DFT results

one-shot HSE06 on r2SCAN+rVV10 orbitals and geometries run on freestanding HfO₂ membrane with (110) faces and 6 cation layers, derived from the tetragonal P42/nmc polymorph, indexed on a 3.6 × 3.6 × 5.2 Å cell, 2×1 cell, bare, held to its symmetry (remark: not checked against measurements; keeps its phase only while its symmetry is held) finished: surface energy (mean of both faces) = 1.86 J/m2, energy relative to the bulk monoclinic (P21/c) phase = 660.0 meV per cation
LDA on r2SCAN+rVV10 geometries run on Pca2_1 ZrO₂ (010) slab in vacuum (7 cation layers), polar axis c, bare (remark: not checked against measurements) finished: surface energy (mean of both faces) = 2.06 J/m2, energy relative to the bulk monoclinic (P21/c) phase = 533.4 meV per cation, energy of the crystal that it was cut from relative to the bulk monoclinic (P21/c) phase = 40.1 meV per cation, magnitude of the difference between its faces' vacuum levels = 0.14 eV